First-principles data

| Crystal | Symmetry | Theory | Result |
|---|---|---|---|
| Cu2La | P6/mmm, hexagonal | rSCAN | electronic DOS in a window of about ±0.2 eV centered on the Fermi energy 0.601 states/eV per atom; ⟨v_F⟩ 5.580 10⁵ m/s |
| SrZnVO4 | I4mm | DFT (PBEsol) | electronic DOS in a window of about ±0.2 eV centered on the Fermi energy 0.496 states/eV per atom; spin polarization near the Fermi level 72.76 %; maximum local spin moment 0.606 μB |